Relaxed structures from a DFT study of Pd on Zn's site in Zn4SeS3 (P-43m)

They can include metastable forms and reference structures, such as a clean host or a free molecule. Learned potentials proposed many of the starting structures, and made any amorphous part.

A periodic cell (PdS18Se6Zn23, charge +2, net moment 2 μB), relaxed in DD-RSH-CAM:
48
Lattice="-5.4591 -5.4591 5.4591 -5.4591 5.4591 5.4591 -5.4591 0 -10.9182" pbc="T T T"
Zn -6.88 -1.404 -9.44
Zn -6.913 1.335 -6.8
S -8.199 -2.759 -5.519
S -8.191 2.73 -5.45
Se -10.838 -5.35 -5.386
Se -5.463 -0.024 -5.447
Zn -9.516 1.378 -4.061
Pd -9.449 -3.995 -4.006
Zn -6.847 -1.406 -4.013
S -10.965 -2.773 -2.754
S -8.192 -0.016 -2.733
S -2.696 -0.002 -2.692
S -10.902 2.735 -2.737
S -5.463 2.715 -2.721
Zn -12.266 1.339 -1.471
Zn -6.827 -4.012 -1.374
Zn -14.894 -1.402 -1.422
Zn -9.471 -1.409 -1.389
Zn -4.063 -1.388 -1.388
Zn -6.856 1.387 -1.393
Zn -9.543 4.008 -1.345
S -8.209 -2.76 0.005
Se -10.913 -0.021 -0.023
Se -5.467 -0.003 0.007
S -8.167 2.729 0.007
Zn -9.517 -4.079 1.436
Zn -12.263 -1.45 1.366
Zn -6.882 -1.391 1.385
Zn -9.497 1.388 1.392
Zn -4.106 1.419 1.408
Zn -6.852 4.071 1.405
S -5.462 -2.738 2.692
S -13.651 -0.034 2.723
S -8.183 0.004 2.731
S -2.751 0.01 2.733
S -10.9 2.72 2.721
S -5.457 2.78 2.779
Zn -6.898 -3.964 4.025
Zn -9.527 -1.388 4.037
Zn -4.136 -1.374 4.003
Zn -6.861 1.403 4.057
Se -10.926 -0.006 5.441
S -8.226 -2.733 5.46
Se -5.459 0.002 5.456
S -8.139 2.777 5.459
Zn -6.906 -1.377 6.783
Zn -9.517 1.424 6.803
S -8.191 0.009 8.151

A periodic cell (PdS18Se6Zn23, charge +1, net moment 3 μB), relaxed in DD-RSH-CAM:
48
Lattice="-5.4591 -5.4591 5.4591 -5.4591 5.4591 5.4591 -5.4591 0 -10.9182" pbc="T T T"
Zn -6.884 -1.42 -9.486
Zn -6.877 1.37 -6.838
S -8.172 -2.712 -5.473
Se -10.917 0.004 -5.459
Se -5.457 -0.006 -5.457
S -8.186 2.729 -5.462
Pd -9.496 -4.044 -4.052
Zn -9.515 1.393 -4.061
Zn -6.835 -1.383 -4.021
S -10.921 -2.722 -2.723
S -8.186 0.005 -2.729
S -2.719 0 -2.718
S -10.916 2.731 -2.733
S -5.459 2.728 -2.726
Zn -6.835 -4.026 -1.381
Zn -14.945 -1.419 -1.424
Zn -9.477 -1.387 -1.38
Zn -4.059 -1.39 -1.392
Zn -12.296 1.371 -1.427
Zn -6.852 1.4 -1.393
Zn -9.538 4.032 -1.374
S -8.189 -2.738 0.01
Se -10.915 -0.006 -0.009
Se -5.462 0 0.003
S -8.18 2.732 0
Zn -9.515 -4.064 1.414
Zn -12.288 -1.427 1.376
Zn -6.861 -1.391 1.399
Zn -9.507 1.396 1.397
Zn -4.078 1.402 1.401
Zn -6.858 4.067 1.401
S -5.458 -2.738 2.717
S -13.637 -0.01 2.736
S -8.186 0.002 2.728
S -2.734 0 2.732
S -10.902 2.728 2.728
S -5.464 2.741 2.739
Zn -6.883 -4.019 4.04
Zn -4.1 -1.383 4.033
Zn -9.519 -1.392 4.051
Zn -6.862 1.399 4.057
Se -10.924 -0.004 5.449
S -8.203 -2.733 5.461
S -8.178 2.738 5.456
Se -5.462 5.455 5.454
Zn -6.88 -1.385 6.821
Zn -9.521 1.401 6.837
S -8.189 0 8.178

A periodic cell (PdS18Se6Zn23, net moment 2 μB), relaxed in DD-RSH-CAM:
48
Lattice="-5.4591 -5.4591 5.4591 -5.4591 5.4591 5.4591 -5.4591 0 -10.9182" pbc="T T T"
Zn -6.833 -1.371 -9.51
Zn -6.947 1.349 -6.773
S -8.048 -2.743 -5.594
Se -10.909 -0.058 -5.452
Se -10.872 -5.398 -5.413
Se -5.445 -0.005 -5.447
S -8.227 2.737 -5.42
Zn -6.831 -1.432 -4.075
Zn -9.518 1.359 -4.059
Pd -9.505 -3.809 -4.042
S -10.876 2.736 -2.766
S -8.194 -0.056 -2.738
S -2.717 -0.006 -2.72
S -5.48 2.732 -2.739
S -11.063 -2.736 -2.594
Zn -12.233 1.349 -1.488
Zn -6.864 -4.067 -1.41
Zn -14.973 -1.37 -1.377
Zn -9.534 -1.433 -1.381
Zn -4.05 -1.4 -1.388
Zn -6.872 1.377 -1.418
Zn -9.511 4.086 -1.423
S -8.182 -2.745 0.007
Se -10.9 -0.003 0.007
Se -5.462 0.003 -0.002
S -8.183 2.737 -0.023
Zn -9.516 -4.059 1.413
Zn -12.335 -1.374 1.398
Zn -6.86 -1.396 1.396
Zn -9.504 1.409 1.395
Zn -4.074 1.411 1.404
Zn -6.854 4.052 1.397
S -5.466 -2.74 2.715
S -13.681 0.049 2.687
S -8.182 0.004 2.732
S -2.75 -0.004 2.722
S -10.9 2.721 2.741
S -5.458 2.743 2.757
Zn -9.528 -1.402 4.045
Zn -4.046 -1.436 4.039
Zn -6.85 -4.062 4.067
Zn -6.839 1.378 4.079
S -8.206 -2.739 5.445
Se -10.921 -0.004 5.449
S -8.156 2.741 5.465
Zn -9.516 1.409 6.839
Zn -6.886 -1.43 6.866
S -8.2 -0.001 8.167

A periodic cell (PdS18Se6Zn23, charge -1, net moment 1 μB), relaxed in DD-RSH-CAM with forces of up to 0.10 eV/Å left:
48
Lattice="-5.4591 -5.4591 5.4591 -5.4591 5.4591 5.4591 -5.4591 0 -10.9182" pbc="T T T"
Zn -6.79 -1.339 -9.545
Zn -9.494 -1.439 -6.875
Zn -6.937 1.351 -6.779
S -8.034 -2.718 -5.629
Se -10.908 -0.056 -5.45
Se -5.44 -0.027 -5.459
Se -10.86 -5.355 -5.409
S -8.219 2.736 -5.415
Pd -9.513 -3.662 -4.057
Zn -6.843 -1.454 -4.093
Zn -9.513 1.365 -4.056
Zn -12.337 -1.439 -4.038
S -10.867 2.742 -2.762
S -8.188 -0.061 -2.738
S -2.729 -0.021 -2.744
S -5.449 2.703 -2.742
S -11.088 -2.718 -2.583
Zn -12.224 1.356 -1.471
Zn -9.554 -1.452 -1.397
Zn -4.043 -1.417 -1.394
Zn -6.865 1.366 -1.42
Zn -9.463 4.079 -1.422
Zn -15.001 -1.342 -1.339
S -8.176 -2.747 -0.003
Se -10.896 -0.02 0.025
Se -5.451 -0.008 -0.001
S -8.176 2.696 0.008
Zn -9.513 -4.078 1.382
Zn -12.34 -1.375 1.441
Zn -6.862 -1.406 1.393
Zn -9.516 1.39 1.413
Zn -4.053 1.409 1.399
Zn -6.841 4.035 1.402
S -5.477 -2.737 2.721
S -13.635 0.004 2.738
S -8.178 -0.009 2.743
S -2.743 -0.009 2.709
S -10.911 2.713 2.752
S -5.44 2.726 2.756
Zn -6.84 -4.11 4.07
Zn -9.53 -1.414 4.057
Zn -12.325 1.342 4.051
Zn -6.833 1.382 4.087
S -8.193 -2.745 5.435
Se -10.891 -0.004 5.486
S -8.158 2.735 5.476
Zn -9.501 1.413 6.875
S -8.195 -0.006 8.186

A periodic cell (PdS18Se6Zn23, charge -2), relaxed in DD-RSH-CAM:
48
Lattice="-5.4591 -5.4591 5.4591 -5.4591 5.4591 5.4591 -5.4591 0 -10.9182" pbc="T T T"
Zn -6.88 1.37 -6.876
S -8.158 -2.713 -5.595
Se -5.488 -0.04 -5.45
S -8.233 2.697 -5.49
Se -10.803 -5.337 -5.345
Zn -6.958 -1.501 -4.074
Zn -9.536 1.386 -4.08
Pd -9.013 -3.609 -3.546
S -10.94 2.692 -2.768
S -5.442 2.681 -2.754
S -11.067 -2.716 -2.712
S -8.197 0.004 -2.743
S -2.711 -0.02 -2.733
Zn -7.034 -4.026 -1.574
Zn -9.533 -1.512 -1.519
Zn -4.051 -1.415 -1.412
Zn -12.339 1.37 -1.424
Zn -6.874 1.394 -1.42
Zn -9.553 4.011 -1.4
S -8.205 -2.732 0.011
Se -10.907 -0.046 -0.044
Se -5.467 -0.011 -0.01
S -8.199 2.679 0.023
Zn -9.515 -4.112 1.37
Zn -12.323 -1.443 1.356
Zn -6.878 -1.413 1.396
Zn -9.559 1.352 1.387
Zn -4.058 1.413 1.381
Zn -6.85 4.064 1.355
S -5.495 -2.742 2.714
S -8.201 -0.011 2.735
S -2.752 -0.011 2.672
S -10.9 2.726 2.718
S -5.47 2.735 2.714
S -13.618 -0.206 2.759
Zn -4.046 -1.421 4.025
Zn -6.802 -4.14 4.12
Zn -9.573 -1.397 4.054
Zn -6.857 1.396 4.056
Zn -4.142 4.121 4.12
S -8.218 -2.733 5.409
Se -5.476 -0.035 5.438
Se -10.978 0.052 5.394
S -8.185 2.728 5.456
Zn -9.558 1.393 6.835
Zn -6.787 4.118 6.785
Zn -6.903 -1.415 6.863
S -8.252 -0.006 8.159

A periodic cell (PdS18Se6Zn23, charge +2), relaxed in DD-RSH-CAM with forces of up to 0.15 eV/Å left:
48
Lattice="-5.4591 -5.4591 5.4591 -5.4591 5.4591 5.4591 -5.4591 0 -10.9182" pbc="T T T"
Zn -6.861 -1.361 -9.435
S -8.228 -0.018 -8.139
Zn -7.008 1.306 -6.69
S -8.025 -2.872 -5.56
Se -10.889 -0.077 -5.426
Se -5.461 -0.013 -5.414
S -8.237 2.763 -5.399
Se -10.782 -5.283 -5.308
Pd -9.499 -3.683 -4.033
Zn -6.8 -1.448 -4.013
Zn -9.508 1.349 -4.045
S -10.859 2.762 -2.769
S -8.193 -0.079 -2.739
S -2.685 0.01 -2.678
S -11.051 -2.861 -2.586
Zn -12.165 1.301 -1.554
Zn -6.824 -3.969 -1.384
Zn -9.475 -1.46 -1.361
Zn -14.909 -1.354 -1.391
Zn -4.034 -1.374 -1.356
Zn -6.87 1.38 -1.414
Zn -9.548 4.106 -1.4
S -8.169 2.786 -0.051
S -8.182 -2.76 0.047
Se -10.868 -0.016 -0.027
Se -5.466 0.022 0.01
Zn -12.303 -1.36 1.353
Zn -6.852 -1.377 1.408
Zn -9.458 1.415 1.373
Zn -6.849 4.074 1.407
Zn -9.523 -4.055 1.466
Zn -4.108 1.413 1.45
S -13.764 0.194 2.592
S -5.445 -2.76 2.701
S -10.969 -2.693 2.727
S -8.166 0.022 2.74
S -10.843 2.722 2.743
S -5.458 2.795 2.806
Zn -6.887 -3.96 4.047
Zn -4.085 -1.467 4.048
Zn -9.524 -1.381 4.037
Zn -6.825 1.379 4.094
Se -10.942 0.008 5.422
S -8.242 -2.746 5.469
S -8.106 2.779 5.478
Zn -6.898 -1.449 6.827
Zn -9.499 1.416 6.796
S -8.173 -0.008 8.141

A periodic cell (PdS18Se6Zn23, charge +1, net moment 1 μB), relaxed in DD-RSH-CAM:
48
Lattice="-5.4591 -5.4591 5.4591 -5.4591 5.4591 5.4591 -5.4591 0 -10.9182" pbc="T T T"
Zn -6.824 -1.333 -9.475
Zn -7.01 1.304 -6.707
S -8.048 -2.863 -5.616
Se -10.831 -5.263 -5.376
Se -10.898 -0.09 -5.44
Se -5.476 -0.041 -5.431
S -8.239 2.764 -5.401
Pd -9.53 -3.654 -4.07
Zn -9.515 1.346 -4.058
Zn -6.83 -1.487 -4.048
S -8.204 -0.094 -2.75
S -10.853 2.764 -2.775
S -2.714 -0.006 -2.712
S -5.51 2.744 -2.743
S -11.082 -2.856 -2.596
Zn -12.165 1.3 -1.554
Zn -6.838 -4.041 -1.384
Zn -9.508 -1.485 -1.38
Zn -4.044 -1.395 -1.378
Zn -14.943 -1.335 -1.371
Zn -6.879 1.365 -1.426
Zn -9.5 4.119 -1.425
S -8.19 -2.771 0.031
Se -10.881 -0.035 -0.023
Se -5.468 0.007 0
S -8.177 2.753 -0.044
Zn -9.546 -4.071 1.433
Zn -6.869 -1.388 1.392
Zn -12.343 -1.338 1.402
Zn -9.48 1.4 1.371
Zn -4.106 1.416 1.426
Zn -6.852 4.057 1.398
S -5.464 -2.752 2.686
S -8.175 0.011 2.737
S -2.773 -0.017 2.748
S -13.708 0.15 2.661
S -10.871 2.701 2.742
S -5.457 2.778 2.797
Zn -6.887 -4.01 4.03
Zn -4.071 -1.474 4.03
Zn -9.54 -1.395 4.031
Zn -6.83 1.373 4.092
S -8.241 -2.75 5.443
Se -10.915 -0.003 5.45
S -8.112 2.777 5.474
Zn -6.896 -1.473 6.838
Zn -9.492 1.417 6.814
S -8.173 -0.019 8.141

A periodic cell (PdS18Se6Zn23, charge -1, atomic moments summing to 0.8 μB), relaxed in r2SCAN:
48
Lattice="-5.4591 -5.4591 5.4591 -5.4591 5.4591 5.4591 -5.4591 0 -10.9182" pbc="T T T"
Zn -6.859 1.42 -6.903
Zn -9.482 -1.406 -6.85
S -8.19 -2.702 -5.473
Se -5.426 0.017 -5.508
S -8.2 2.712 -5.47
Se -10.882 -5.393 -5.368
Zn -6.867 -1.396 -4.141
Zn -9.525 1.404 -4.062
Pd -9.522 -4.063 -3.655
S -5.461 -2.709 -2.751
S -8.179 -0.001 -2.752
S -11.08 -2.59 -2.729
S -2.689 -0.007 -2.725
S -10.921 2.72 -2.742
S -5.395 2.673 -2.74
Zn -9.556 -1.394 -1.455
Zn -4.052 -1.4 -1.414
Zn -6.859 1.392 -1.415
Zn -12.344 1.458 -1.371
Zn -9.498 4.041 -1.431
Zn -15.004 -1.337 -1.334
S -8.187 -2.732 -0.049
Se -10.911 0.009 -0.007
Se -5.453 0.002 -0.001
S -8.174 2.71 0.009
Zn -9.468 -4.093 1.367
Zn -12.248 -1.482 1.364
Zn -6.875 -1.408 1.368
Zn -9.531 1.404 1.396
Zn -4.057 1.42 1.409
Zn -6.841 4.052 1.39
S -5.487 -2.703 2.73
S -13.513 -0.169 2.745
S -8.196 -0.002 2.712
S -2.733 0.008 2.704
S -5.446 2.752 2.746
Zn -12.323 1.37 3.994
Zn -6.859 1.407 4.046
Zn -6.819 -4.066 4.107
Zn -9.518 -1.402 4.052
Se -10.913 0.006 5.448
Se -5.466 0.014 5.441
S -8.202 -2.714 5.457
S -8.19 2.733 5.45
Zn -6.943 -1.299 6.846
Zn -6.834 4.08 6.834
Zn -9.55 1.436 6.868
S -8.245 0.065 8.213
